## clean (001)-oriented monoclinic HfO2 surface, surface Hf atom (bonded to 5 O, and to F of the adsorbate; 0.9 Å below the adsorbate-free surface's top heavy atom; one of 2 alike) beside reacted XeF2 (split into Xe (on Hf) and 2 × F (on Hf)), adsorbed at a surface density of 0.95 × 10¹⁴ per cm²
PBEsol ΔSCF on r2SCAN+rVV10 geometries results
remark: its lab check passed, but had no case like this; the surface is metastable, as it has a lower form; its calibration, in a metal, may not carry over; other products may be lower; less sure for a transition metal in a compound
EB(Hf 4f7/2) (adsorbate-free surface E_vac = 0, calibrated to one experimental line): 21.61 eV